Calculated properties

We ran PBEsol on the band of the Hf-H stretch of HfH bonded to two Cl and two O (one mode per cell) at the reacting site after the step O-HfCl3* + H2 → O-HfHCl2* + HCl (earlier: HfCl4 binds at O-H and loses Cl as HCl) on α-cristobalite SiO₂(101) surface with 4.9 single silanol groups per nm² (cell area 1.6 nm²) (remark: the product may have lower forms) and found that its average bond length for the stretching mode is 1.876 angstrom.